Calculated properties

Q: What does DFT (r2SCAN) give for Au$_2$Ca$_4$CdPt in P4/mmm, no. 123?
A: The ρ is 7.59 g cm⁻³, the energy above the lowest-energy combination of other phases is 63 meV per atom, the cohesive energy (E$_{coh}$) is 3.46 eV/atom and the N(E$_F$) is 0.64 per eV per atom.

Q: What does DFT (r2SCAN) give for FeH$_8$Th in Amm2, no. 38?
A: The ρ is 6.94 g cm⁻³, the energy above the lowest-energy combination of other phases is 159 meV per atom, the cohesive energy (E$_{coh}$) is 3.11 eV/atom and the N(E$_F$) is 0.03 per eV per atom.

Q: What does the learned potential PET-MAD, at its own relaxed structure and not DFT's give for BGaH$_4$ in Pmn2$_1$, no. 31?
A: The average atomic volume calculated with a machine-learning force field (MLFF) is 11.43 Å^3/atom, the MLIP formation energy is 0.072 eV/atom and the ΔE above competing phases (ML potential) is 122 meV per atom.

Task: estimate the DFT (r2SCAN) result for Cl$_2$FV in Fddd, no. 70.
Answer: ρ 2.67 g cm⁻³ and cohesive energy (E$_{coh}$) 4.19 eV/atom